Computed values

Crystal  Symmetry  Method  Remark  Net moment [μB per atom]
black phosphorus  -  r2SCAN  -  0.00
1T-manganese dioxide  #164  r2SCAN+U  -  1.00
TcP3  Pnma  r2SCAN  -  0.00
melilite-type Ba2CoSi2O7  -  r2SCAN+U  -  0.00
Ca3Ir4Ge4  #217  r2SCAN  -  0.00
Mg2RuSn  #216  r2SCAN  -  0.00
Rb2NaTmCl6  #225  r2SCAN+rVV10  4f moments left out  0.00
silver tetracyanoborate  #215  r2SCAN  -  0.00
Nb3Se2  #139  vdW-DF3-opt2  -  0.00
lanthanum lutetium oxide  #62  r2SCAN  -  0.00
In2BiP  #122  HSE06  -  0.00
cubic zirconium vanadate  #205  HSE06  -  0.00